formula  system  method  remark  result
InGaZnO4 quenched into the amorphous state at 270 K ps⁻¹  random atom, without defects  r2SCAN ΔSCF  not checked against measurements; a learned potential made the glass  site-to-site variation (1σ) in the Zn 2p core-level shift across 16 sites 0.29 eV
a-In–Ga–Zn–O with cation ratio In:Ga:Zn = 1:1:4  metal atom (of those within 4 Å) whose 1s level changes most at interstitial H (charge +1)  HSE06 ΔSCF on r2SCAN geometries  not checked against measurements; a learned potential made the glass; some sites include a lasting rearrangement of the glass  1σ of the Zn 2p CLS (N = 8 sites with Zn as that atom) 0.47 eV
non-crystalline Ga-Zn oxide of metal composition Ga:Zn = 2:1  metal atom (of those within 4 Å) whose 1s level changes most at an O vacancy (charge +2)  LAK ΔSCF on r2SCAN geometries  not checked against measurements; a learned potential made the glass; some sites include a lasting rearrangement of the glass  1σ of the Zn 2p CLS (N = 4 sites with Zn as that atom) 0.44 eV
amorphous In-Ga-Zn oxide (In:Ga:Zn = 3:1:2)  nearest metal to an H on metal at an O vacancy holding one H (charge -1; with two electrons trapped on metals)  r2SCAN ΔSCF  not checked against measurements; a learned potential made the glass; some sites may ionize in a larger cell; most sites are probably less stable than at charge +1  1σ of the Zn 2p CLS (N = 4 sites with Zn as that atom) 0.15 eV
non-crystalline Ga-Zn oxide of metal composition Ga:Zn = 1:5  nearest metal to an H on metal at interstitial H (charge -1)  HSE06 ΔSCF on r2SCAN geometries  not checked against measurements; a learned potential made the glass; some sites include a lasting rearrangement of the glass; most sites probably have a lower form  1σ of the Zn 2p CLS (N = 7 sites with Zn as that atom) 0.22 eV
a-In–Ga–Zn–O with cation ratio In:Ga:Zn = 4:2:3  metal with a share of the trapped electrons at an O vacancy holding one H (charge -1; with two electrons trapped on metals)  LAK ΔSCF on r2SCAN geometries  not checked against measurements; a learned potential made the glass; most sites may ionize in a larger cell; most sites are probably less stable than at charge +1  1σ of the Zn 2p CLS (N = 4 sites with Zn as that atom) 0.22 eV
amorphous In-Ga-Zn oxide (In:Ga:Zn = 2:1:2)  nearest metal to an H on metal at an O vacancy holding one H (charge +1)  r2SCAN ΔSCF  not checked against measurements; a learned potential made the glass; some sites include a lasting rearrangement of the glass  1σ of the Zn 2p CLS (N = 4 sites with Zn as that atom) 0.28 eV